{"formula": "C₁₃H₁₃NO₂S", "sg": "P2₁", "xc": "r2SCAN meta-GGA", "r2SCAN band gap before spin-orbit correction [eV]": 2.53}
{"formula": "Ir2SnSb", "sg": "Pmc21", "xc": "r2SCAN meta-GGA", "DOS at E_F [per eV per atom]": 0.23}
{"formula": "Cs2S2O7", "sg": "C2/c", "xc": "r2SCAN meta-GGA", "formation energy relative to the convex hull [meV/atom]": 0.0, "cohesive energy per atom [eV per atom]": 4.27, "density [g/cm3]": 3.43}
{"formula": "Ba3Br2F4", "sg": "I4/mmm", "xc": "r²SCAN shifted to the HSE06 gap", "n(0)": 1.70, "high-frequency dielectric constant": 2.88, "refractive index at 589 nm": 1.72, "zero-frequency electronic birefringence Δn(0)": 0.018, "refractive-index anisotropy at 589 nm": 0.020, "Abbe number": 48}
{"formula": "NaTlB₂F₈", "sg": "P3̄", "xc": "r2SCAN meta-GGA", "electron density-of-states effective mass [m0]": 0.95, "effective density of states in the conduction band at 300 K [cm^-3]": 2.3e+19, "energy separation between the two lowest conduction bands [eV]": 1.21, "hole effective mass [m0]": 7.4, "effective hole mass for density of states calculations [m0]": 14, "valence-band effective DOS at 300 K [cm^-3]": 1.2e+21}
{"formula": "YBaIO₆", "sg": "P312", "xc": "HSE06 hybrid DFT", "calculated electronic band gap [eV]": 4.2}
{"formula": "Sr2CaTeO6", "sg": "P21/c", "xc": "r2SCAN meta-GGA", "zz component of the Sr electric-field-gradient tensor in its principal axis system [×10²¹ V/m²]": -4.60, "Sr quadrupolar asymmetry parameter η_Q": 0.40, "magnitude of C_Q(Sr) [MHz]": 33.9, "highest pure quadrupole resonance frequency of strontium [MHz]": 5.58, "zz component of the Ca electric-field-gradient tensor in its principal axis system [×10²¹ V/m²]": 0.40, "Ca quadrupolar asymmetry parameter η_Q": 0.38}
{"formula": "V₃MnSe₆", "sg": "R3", "xc": "r2SCAN meta-GGA", "E_form [eV per atom]": -0.9}
{"formula": "Cm₂PoO₂", "sg": "I4/mmm", "xc": "r2SCAN meta-GGA", "separation of the two highest valence bands in the VBM spin channel [eV]": 0.26}
{"formula": "HfKSe₂F", "sg": "P2₁/m", "xc": "r²SCAN+rVV10", "electron effective mass along [010] [m0]": 0.23, "electron m* (∥ c) [m0]": 4.2}
{"formula": "TaPtZn", "sg": "P-62m", "xc": "r2SCAN meta-GGA", "ε′(633 nm)": 8.8, "imaginary part of the dielectric function at 633 nm": 26}
{"formula": "VFr₃OF₅", "sg": "I4mm", "xc": "r²SCAN+U", "mean Bader effective charge Q_B of Fr [e]": 0.93, "mean Bader effective charge Q_B of V [e]": 2.28, "mean Bader effective charge Q_B of O [e]": -1.02, "mean Bader effective charge Q_B of F [e]": -0.81}
{"formula": "Cr₂Ta₂C₃", "sg": "C2/m", "xc": "r2SCAN meta-GGA", "logarithmic derivative of the magnetic moment with respect to volume": 3.69, "bulk modulus [GPa]": 216}
{"formula": "Pb₂Se₅", "sg": "P1", "xc": "HSE06 hybrid DFT", "calculated direct band gap [eV]": 0.96, "bandgap calculated with spin–orbit coupling (SOC) [eV]": 0.60, "calculated min. direct gap (incl. SOC) [eV]": 0.84}
{"formula": "In₂Rh₃Y", "sg": "P3̄m1", "xc": "r2SCAN meta-GGA", "DOS at E_F [per eV per atom]": 0.30}
{"formula": "VInO₄", "sg": "Cmcm", "xc": "r2SCAN meta-GGA", "mean atoms-in-molecules (AIM) basin volume for In [Å³]": 11.6, "mean atoms-in-molecules (AIM) basin volume for V [Å³]": 7.7, "mean atoms-in-molecules (AIM) basin volume for O [Å³]": 15.5}
{"formula": "Al₃IrBa", "sg": "Pm3̄m", "xc": "r2SCAN meta-GGA", "ε_2 at 3 eV excluding the intraband (Drude) term": 19, "ε_2 at 5 eV excluding the intraband (Drude) term": 6.8}
{"formula": "Ni₄La₃P₄", "sg": "Immm", "xc": "r2SCAN meta-GGA", "worst-axis ρ_0λ [×10⁻¹⁶ Ω m²]": 92.8}
{"formula": "C₅H₅CoN₅O₃", "sg": "P1̄", "xc": "r²SCAN+rVV10", "band gap pressure coefficient [meV/GPa]": -10.8, "calculated band-gap deformation potential dE_g/d ln V [eV]": 0.24, "calculated slope of the minimum direct gap vs. ln(V/V_0) [eV]": 0.29, "logarithmic derivative of the magnetic moment with respect to volume": -0.02, "bulk modulus [GPa]": 21.8}
{"formula": "YSi", "sg": "Pnma", "xc": "r2SCAN meta-GGA", "ε′(633 nm)": 7.0, "imaginary part of the dielectric function at 633 nm": 13}
{"formula": "MgHfB4", "sg": "Immm", "xc": "r2SCAN meta-GGA", "magnitude of C_Q(Hf) [MHz]": 818, "highest pure quadrupole resonance frequency of hafnium [MHz]": 159, "zz component of the B electric-field-gradient tensor in its principal axis system [×10²¹ V/m²]": 0.87, "B quadrupolar asymmetry parameter η_Q": 0.01, "magnitude of C_Q(B) [MHz]": 0.855, "highest pure quadrupole resonance frequency of boron [MHz]": 0.427}
{"formula": "GaZnRuNi", "sg": "Pmmm", "xc": "r2SCAN meta-GGA", "DOS at E_F [per eV per atom]": 0.37}
{"formula": "C13H13ClCuN2O3", "sg": "P-1", "xc": "r²SCAN+rVV10 shifted to the HSE06 gap", "n(0)": 1.79, "high-frequency dielectric constant": 3.19, "refractive index at 589 nm": 1.84, "zero-frequency electronic birefringence Δn(0)": 0.439, "refractive-index anisotropy at 589 nm": 0.503, "Abbe number": 18}
{"formula": "V₂HfB₆", "sg": "P6/mmm", "xc": "r2SCAN meta-GGA", "Fermi-level DOS including spin-orbit effects [per eV per atom]": 0.33, "cohesive energy with SOC [eV per atom]": 6.63}
{"formula": "TcNpBaO₆", "sg": "P312", "xc": "r²SCAN+U", "4d orbital population per Tc atom (occupied states)": 4.7, "Tc 4d-band center vs. VBM (occupied states) [eV]": -3.65, "2p orbital population per O atom (occupied states)": 4.7, "O 2p-band center vs. VBM (occupied states) [eV]": -3.74}
{"formula": "Zr₂SbS", "sg": "R3m", "xc": "r2SCAN meta-GGA", "ratio of absorption cross-section to particle volume for a small sphere suspended in water at wavelengths of 400 to 700 nm [μm²/μm³]": 15, "ratio of absorption cross-section to particle volume for a small sphere suspended in water at wavelengths of 700 to 1350 nm [μm²/μm³]": 5.3}
{"formula": "SrAuZn2Ge", "sg": "I4mm", "xc": "r2SCAN meta-GGA", "mean Bader effective charge Q_B of Sr [e]": 1.42, "mean Bader effective charge Q_B of Au [e]": -1.11, "mean Bader effective charge Q_B of Zn [e]": 0.22, "mean Bader effective charge Q_B of Ge [e]": -0.74}
{"formula": "ScHfAg2Sn2", "sg": "P3m1", "xc": "r2SCAN meta-GGA", "wavelength at the reflectance minimum [nm]": 410, "reflectance at the dip [%]": 46}
{"formula": "MnNb₂Ta₂", "sg": "I4/mmm", "xc": "r2SCAN meta-GGA", "5d orbital population per Ta atom (occupied states)": 3.9, "DOS-weighted average of E − E_F over occupied Ta 5d states [eV]": -2.17, "4d orbital population per Nb atom (occupied states)": 4.3, "DOS-weighted average of E − E_F over occupied Nb 4d states [eV]": -1.80, "3d orbital population per Mn atom (occupied states)": 5.9, "DOS-weighted average of E − E_F over occupied Mn 3d states [eV]": -1.63}
{"formula": "UPbBa₃S₆", "sg": "R3̄c", "xc": "r²SCAN+rVV10 shifted to the HSE06 gap", "calculated optical absorption onset relative to E_g [eV]": 0.04, "absorption threshold for vertical transitions at α = 10 μm⁻¹ [eV]": 4.21, "direct absorption coefficient at 589 nm [per μm]": 0.00, "maximum theoretical PV efficiency for a 0.5-micrometer-thick absorber (direct absorption only) [%]": 7.9}
{"formula": "Cd₂Ce", "sg": "P6/mmm", "xc": "r2SCAN meta-GGA", "zz component of the Cd electric-field-gradient tensor in its principal axis system [×10²¹ V/m²]": 10.1, "Cd quadrupolar asymmetry parameter η_Q": 0.05}
{"formula": "ScZrZnIn", "sg": "Pmmm", "xc": "r2SCAN meta-GGA", "mean Bader effective charge Q_B of Sc [e]": 1.33, "mean Bader effective charge Q_B of Zr [e]": 0.86, "mean Bader effective charge Q_B of Zn [e]": -0.98, "mean Bader effective charge Q_B of In [e]": -1.21}